Computed values

| Crystal | Space group | Case | Method | Result |
|---|---|---|---|---|
| tetragonal Al5 Ni2 Ti1 | #139 | (100) facet, t_film = 3.9 Å | SG4 | WF 4.36 eV |
| tetragonal Ag1 I2 Rb1 | #119 | (100) facet, t_film = 4.5 Å | HSE06 | theoretical band-gap energy 3.53 eV |